Calculated properties

According to a mean-field microkinetic model on rev-vdW-DF2 (worse than guessing on published processes), two-step (AB) thermal ALD of Rh on single-crystal Rh(111), A = RhH(CO)4, B = O2 (doses: 10 Pa for 2 s then 100 Pa for 10 s, with 5 s purges) (remark: this model missed its lab check; the model has no sink for the precursor's carbon, so any that stays limits growth; the precursor may go on decomposing, so the real window may end far lower; the film may be impure) has a T_min of the ALD window (scan range 50–400 °C) of 50 °C. At the rev-vdW-DF2//r2SCAN+rVV10 level, the reaction BH2* → BH* + H* (decomposition of an adsorbed fragment; the group's H moves to a surface Si atom that is three or more bonds from its site, and its B atom bonds to a surface Si atom that is two bonds from its site) at the two atoms of one dimer (Si-BH2 and Si-H) on clean Si(001)-(2×1) apart from the reaction site (surface cell area 2.36 nm²) (remark: r2SCAN+rVV10 missed its lab check on barriers; a bare dimer is flat rather than buckled in some state; a spin crossing wasn't calculated; a structure isn't fully relaxed; its electronic state is in doubt; the surface rearranged as it relaxed) shows an E_act of 1.80 eV and a reverse barrier of 2.05 eV.